GGA-PBEsol predicts that boron atoms randomly occupying silicon lattice sites in WSi2 (I4/mmm) (concentration 5% on the silicon sublattice, 3.2 per 100 sites overall) has an rms displacement u_rms of atoms from their lattice sites of 0.04 angstrom and a largest principal strain against the perfect crystal at equal volume (in any cell, uncertain by up to 2 points) of 0.4 %.
GGA-PBEsol predicts that randomly distributed B interstitials in W (Im-3m) (defect-to-lattice-site ratio 6.0:100) has an rms displacement u_rms of atoms from their lattice sites of 0.16 angstrom, a largest principal strain against the perfect crystal at equal volume (in any cell, uncertain by up to 2 points) of 1.0 % and an average number of tungsten atoms coordinating an interstitial of 6.